Simulation summary

At the AM05 level, CoFeBa6C8 [P-1, no. 2] shows a density of states N(E) averaged over approximately EF ± 0.4 eV of 0.478 states/eV per atom, a spin polarization near EF of -28.38 % and a maximum atom-resolved spin moment of 1.496 μ_B.
At the PBEsol level, Ni4Ca4Si3Ge [R3, no. 146] ((0001) biaxial strain, ε∥ = +4.5%, ε⊥ = 0) shows a density of states N(E) averaged over approximately EF ± 0.4 eV of 0.423 states/eV per atom, a strain energy of 39.30 meV atom⁻¹ and an average in-plane normal stress (+ tensile, − compressive) of 6.653 GPa.
At the optB88-vdW level, FeB-type HfSi shows a density of states N(E) averaged over approximately EF ± 0.4 eV of 0.266 states/eV per atom.
At the vdW-DF2 level, Si9C7 [R3m, no. 160] (0.5 GPa) (remark: doubtful) shows a density of states N(E) averaged over approximately EF ± 0.4 eV of 0.219 states/eV per atom.
According to AM05, GaW3C2 [P63/mmc, no. 194] (8 GPa) has a density of states N(E) averaged over approximately EF ± 0.4 eV of 0.584 states/eV per atom.
At the HSE06 level, Zr5HfSe6 [P-62m, no. 189] shows a density of states N(E) averaged over approximately EF ± 0.4 eV of 0.290 states/eV per atom, an arithmetic mean of the Voigt and Reuss shear moduli of 44.98 GPa, an E_Hill of 118.5 GPa, an elastic stiffness constant C11 of 148.2 GPa, an elastic stiffness constant C12 of 96.28 GPa and an elastic stiffness constant C13 of 72.84 GPa.
At the SOGGA level, Rh2CaBaO8 [C2, no. 5] shows a density of states N(E) averaged over approximately EF ± 0.4 eV of 0.600 states/eV per atom, a spin polarization near EF of 29.57 % and a maximum atom-resolved spin moment of 0.543 μ_B.
According to r²SCAN-L, AgCa2 [Pnma, no. 62] has a density of states N(E) averaged over approximately EF ± 0.4 eV of 0.796 states/eV per atom.
According to PBEsol+SOC, CoFeRu4Sc6 [P4/mmm, no. 123] (ε_[100] = +1%, uniaxial) has a density of states N(E) averaged over approximately EF ± 0.4 eV of 0.889 states/eV per atom, a maximum atom-resolved spin moment of 1.751 μ_B and a maximum magnitude of the site-projected orbital moment of 0.082 μ_B.
According to PBEsol, Ti3ZrB2 [P-1, no. 2] has a density of states N(E) averaged over approximately EF ± 0.4 eV of 0.770 states/eV per atom.
At the r2SCAN level, Bi9Cd4Sr9 [Pbam, no. 55] shows a density of states N(E) averaged over approximately EF ± 0.4 eV of 0.275 states/eV per atom.
At the r2SCAN level, GaPd8Ni2 [C2/m, no. 12] (AFM, alternating (110) planes) shows a density of states N(E) averaged over approximately EF ± 0.4 eV of 0.879 states/eV per atom and a maximum atom-resolved spin moment of 1.091 μ_B.
At the LDA level, Nb2Sn3SSe9 [P3m1] (+4.5% biaxial strain in the (0001) plane) shows a density of states N(E) averaged over approximately EF ± 0.4 eV of 0.395 states/eV per atom.
At the N12 level, Co8WTiTa2 [P-4m2, no. 115] (8 GPa) shows a density of states N(E) averaged over approximately EF ± 0.4 eV of 1.553 states/eV per atom, a spin polarization near EF of -6.44 % and a maximum atom-resolved spin moment of 0.235 μ_B.
According to BEEF-vdW, Cu4SnGeTe6 [Cm] has a density of states N(E) averaged over approximately EF ± 0.4 eV of 0.228 states/eV per atom.
According to r2SCAN, Ga3Cu2NiZrSc2 [Cm, no. 8] has a density of states N(E) averaged over approximately EF ± 0.4 eV of 0.457 states/eV per atom and an energy relative to the Amm2 ordering of -1.329 meV atom⁻¹.
At the r2SCAN level, WCo3 [R-3m] shows a density of states N(E) averaged over approximately EF ± 0.4 eV of 0.586 states/eV per atom, a spin polarization near EF of -9.31 % and a maximum atom-resolved spin moment of 0.837 μ_B.
According to HSE06, Sn5Ge10Pb [P3m1] has a density of states N(E) averaged over approximately EF ± 0.4 eV of 0.062 states/eV per atom.
At the PBEsol level, Ge5Si7C4 [Pm, no. 6] shows a density of states N(E) averaged over approximately EF ± 0.4 eV of 0.116 states/eV per atom.
At the rev-vdW-DF2 level, Zr3TiSe6Te2 [P3m1, no. 156] (4.5 GPa) shows a density of states N(E) averaged over approximately EF ± 0.4 eV of 0.319 states/eV per atom.
At the r²SCAN+SOC level, Mo3Ti2Ta [I4/mmm, no. 139] shows a density of states N(E) averaged over approximately EF ± 0.4 eV of 1.305 states/eV per atom.
At the PBEsol level, LaCeCu2Si2 [P-6m2] (remark: doubtful) shows a density of states N(E) averaged over approximately EF ± 0.4 eV of 1.844 states/eV per atom.
According to HSE06, Pd2Bi [Cmc21] (on the lattice of Pd2Sb) has a density of states N(E) averaged over approximately EF ± 0.4 eV of 0.231 states/eV per atom.
According to r2SCAN, Ir6LiAl5 [Cmmm] (+1.5% uniaxial strain along [001], other dimensions held) has a density of states N(E) averaged over approximately EF ± 0.4 eV of 0.186 states/eV per atom and a σ_uniaxial (tensile > 0) of 5.910 GPa.
At the LDA level, Ga4Cu4La3 [I-43m, no. 217] shows a density of states N(E) averaged over approximately EF ± 0.4 eV of 0.528 states/eV per atom.
According to BEEF-vdW, Pd4Co2Fe2As3P [Fmm2, no. 42] has a density of states N(E) averaged over approximately EF ± 0.4 eV of 0.826 states/eV per atom.
At the LDA level, V2O5 [I4/mmm] (on the lattice of Nb2O5) shows a density of states N(E) averaged over approximately EF ± 0.4 eV of 0.309 states/eV per atom and a maximum atom-resolved spin moment of 0.502 μ_B.
According to vdW-DF2, HfZr2Ni4Ge4 [Immm] (-1% uniaxial strain along [100]) has a density of states N(E) averaged over approximately EF ± 0.4 eV of 0.446 states/eV per atom.
According to r2SCAN, Ti5Co6Nb [Cmmm, no. 65] has a density of states N(E) averaged over approximately EF ± 0.4 eV of 0.660 states/eV per atom, a spin polarization near EF of 66.96 % and a maximum atom-resolved spin moment of 1.456 μ_B.
According to PBEsol, SrMg2Ir4Si4 [I-42m] (-1% uniaxial strain along [100]) has a density of states N(E) averaged over approximately EF ± 0.4 eV of 0.384 states/eV per atom, a strain energy of 0.973 meV atom⁻¹ and a σ_uniaxial (tensile > 0) of -1.724 GPa.
According to HSE06, Ir2PtCo2Mn3 [Fmm2, no. 42] (remark: not the ground state; doubtful: the cells may be in different spin or electronic states, so their differences needn't come from the stated change) has a density of states N(E) averaged over approximately EF ± 0.4 eV of 0.419 states/eV per atom and a maximum atom-resolved spin moment of 3.970 μ_B.
At the PBEsol level, PdCo3Te8 [C2/m, no. 12] (ε_[010] = +1.6%, uniaxial) shows a density of states N(E) averaged over approximately EF ± 0.4 eV of 0.537 states/eV per atom, a strain energy of 1.201 meV atom⁻¹ and a σ_uniaxial (tensile > 0) of 1.097 GPa.